Compound; Space group; Case; Functional; Remark; Result
α-cristobalite SiO₂(101) surface with 4.9 single silanol groups per nm²; -; "surface O atom (bonded to Si, and to Ga of the adsorbate; 0.3 Å below the adsorbate-free surface's top heavy atom) beside the adsorbed product of the step O-GaEt2* → O-GaHEt* + CH2=CH2 (earlier: GaEt3 binds at O-H and loses Et as C2H6), surface concentration Γ = 0.61 nm⁻²"; r2SCAN ΔSCF on r2SCAN+rVV10 geometries; "its lab check passed, but had no case like this; the product may have lower forms"; "BE(O 1s) relative to E_vac of the surface prior to adsorption (single-line experimental calibration) 536.39 eV; O 1s binding energy shift relative to the substrate peak -1.58 eV; initial-state O 1s chemical shift referenced to the substrate signal -1.17 eV; final-state (screening) contribution to the O 1s binding energy shift from the substrate line -0.41 eV"
bare β-Si₃N₄ (0001) surface; -; C atom (bonded to H, 2 C and Hf) of intact adsorbed HfCp(NMe2)3, surface concentration Γ = 0.67 nm⁻²; HSE06 ΔSCF on r2SCAN+rVV10 geometries; "its lab check passed, but had no case like this; the surface is metastable, as it has a lower form; partly dissociated, with a bond stretched by over 18%; at best metastable, as a reacted form is lower; less sure, as electrons probably drifted into a level that the hole pulls down"; BE(C 1s) relative to E_vac of the surface prior to adsorption (single-line experimental calibration) 289.86 eV
monoclinic ZrO₂; -; palladium dopant on a zirconium site, charge +1, spin 1/2, about C1 symmetry, nucleus: Zr with 7 O at 2.03 to 2.39 Å, 2.39 Å from the atom with the most spin; r2SCAN on HSE06 geometries; "hardly checked against measurements for such a metal; a lower, rearranged state exists; the isotropic part lacks core polarization; in a test radical the isotropic part was over 25% off the all-electron value"; anisotropic component (A∥ − A_iso)/2 of the ⁹¹Zr hyperfine tensor 0.45 MHz
Mo_Cu at the Al-terminated θ-CuAl₂(001)/O-terminated α-quartz SiO₂(0001) coincidence interface; -; 1 solute per 1.08 nm², 3:5 surface unit cell match, twist angle 15°, SiO₂ strain 3.5% and -0.4%; r2SCAN; "this method missed its lab check; an idealized interface, with no sites tried inside the SiO2; the partner has distorted; the conductor would break within itself first; the fracture surfaces are metastable; the bare oxygen-rich face may have a lower form"; "change in ideal work of separation per segregant atom, Rice-Wang thermodynamic model, segregant on the CuAl₂ fracture surface (negative if embrittling) 0.71 eV; change in interfacial work of separation ΔW_sep per area, solute on the CuAl₂ side after fracture 0.11 J/m2"
rock salt AlN with Sr on 4.17% of the cation sites and Ti on 4.17% of the cation sites; -; stress-free, one quasi-random Al44Sr2Ti2N48 cell; r2SCAN+rVV10; -; unit-cell volume per cation site 17.35 Å^3
Sc-substituted Pd(111) (one host atom replaced in the top layer); -; -; r2SCAN+rVV10 on rescaled rev-vdW-DF2 geometries; the same calculation in rev-vdW-DF2 missed its lab check on pure metals; "formation energy of substitutional Sc on the Pd site (referenced to the elemental solids) -3.68 eV; segregation energy E_seg with respect to the same type of site at a depth of 4.5 Å (negative if this site is favoured) 0.26 eV"
loss of one H from BH₂OC(CF₃)(CHC(CF₃)(O))* to form BHOC(CF₃)(CHC(CF₃)(O))* and H* on rhodium (100); -; -; rev-vdW-DF2; "not checked against measurements; a lower, chelated state may have been missed"; ΔE of reaction with adsorbates at infinite separation -0.49 eV
hexagonal GaN; -; zinc dopant on a gallium site neighboring a manganese dopant on a gallium site, charge 0, spin 3/2, about Cs symmetry, nucleus: Ga with 4 N at 1.93 to 2.00 Å, 3.18 Å from the atom with the most spin; r2SCAN on HSE06 geometries; "the isotropic part lacks core polarization; in a test radical the isotropic part was over 25% off the all-electron value"; "isotropic hyperfine parameter a(⁶⁹Ga) 20.3 MHz; ⁶⁹Ga anisotropic hyperfine parameter b (A∥ = a + 2b) 0.96 MHz"
zircon-type ZrSiO₄; -; nitrogen dopant on an oxygen site neighboring a nitrogen dopant on an oxygen site, charge -1, spin 1/2, about C1 symmetry, nucleus: Zr with 7 O at 2.12 to 2.35 Å and 1 N at 2.19 Å, 4.77 Å from the atom with the most spin; PBEsol on HSE06 geometries; this charge is never the stable one; "quadrupole interaction constant eQV_zz/h for zirconium-91 18.1 MHz; integrated spin magnetization in the atom's Voronoi volume 0.015 electrons"
Ga(C₂H₄)(C₂H₅)₂ + HBr abstraction channel of the gas-phase Br + Ga(C₂H₅)₃ reaction; -; -; r2SCAN-D4//ωB97X-D3(BJ); "the same calculation in ωB97M-V missed its lab check on activation energies; the saddle lies below the separated products"; enthalpy of activation at 298 K (doublet pathway, from separated reactants) -26.8 kJ/mol
indium aluminum arsenide (InAl₃As₄); P4̄3m, #215; yttrium dopant on an indium site, alloy with an ordered atomic arrangement; r2SCAN with HSE06 band edges; -; sole stable charge state 0.00 e
cubic GaP; -; native phosphorus interstitial, spin magnetic moments of 0 and 1 μB in charge states +1 and 0, respectively, metastable in charge state 0; HISS; this method missed its lab check; "charge-state transition level (+1/0) referenced to the VBM 1.90 eV; donor ionization energy (+1/0) 0.65 eV"
2H-WS₂; -; interstitial hydrogen neighboring a molybdenum dopant on a tungsten site, 2H polytype, at the measured lattice, charge 0, Cs symmetry, atom: the defect's H, with 1 S as neighbours; r2SCAN; -; "single-atom spring constant k_max along the stiffest direction with all other atoms clamped 14.9 eV/Å²; self-force constant along the middle principal axis with the rest of the lattice frozen 1.65 eV/Å²; lowest eigenvalue of the single-atom Hessian (all other atoms frozen) 1.29 eV/Å²; harmonic zero-point energy difference (H minus D) 58 meV"
wurtzite AlN; -; carbon dopant on a nitrogen site neighboring a beryllium dopant on an aluminum site, charge -1, spin 1/2, about C3v symmetry, nucleus: Al with 3 N at 1.89 to 1.93 Å and 1 C at 1.90 Å, 1.9 Å from the atom with the most spin, mean of 3 alike; PBEsol on HSE06 geometries; the isotropic part lacks core polarization; "a_iso(²⁷Al) -21.9 MHz; b(²⁷Al) = (A∥ − A_iso)/2 2.11 MHz"
Ru(0001) slab with an ordered (2×2) overlayer of O adatoms in threefold hcp positions (¼ monolayer); -; "C atom (bonded to 3 H and N; C-N 1.46 Å) of intact adsorbed SiH2(NMe2)2, surface concentration Γ = 0.99 nm⁻²"; r2SCAN ΔSCF on r2SCAN+rVV10 geometries; "its lab check passed, but had no case like this; at best metastable, as a reacted form is lower; a bond of the surface opens"; C 1s BE (vs. EF, one-point calibration to experiment) 285.11 eV
sinoite (Si₂N₂O); -; nickel dopant on a silicon site, charge -2, spin 1, about C1 symmetry, nucleus: Ni with 1 O at 1.88 Å and 3 N at 1.93 to 1.96 Å, part of the defect and with the most spin; PBEsol on HSE06 geometries; -; integrated spin magnetization in the atom's Voronoi volume 1.524 electrons